formula; case; theory; remark; net s spin on the atom (in its PAW sphere) [electrons]; net p spin on the atom (in its PAW sphere) [electrons]; net d spin on the atom (in its PAW sphere) [electrons]
amorphous InGaZnO4 with a low mass density of 5.53 g cm⁻³; "In atom (neighbours O at 2.07, 2.12, 2.18 and 2.34 Å; nearest metal Ga at 3.28 Å; 2.12 Å from the defect) with the most spin in its sphere at an O vacancy with one H 2.6 Å away (charge 0; as H on metal; the missing O was bonded to 4 In; the metals nearest to the vacant site are In at 2.1 Å, In at 2.2 Å, In at 2.6 Å, In at 2.7 Å and Ga at 3.6 Å)"; LAK on r²SCAN geometries; "a learned potential made the glass; this form is never the stable one in HSE06"; 0.095; 0.090; 0.005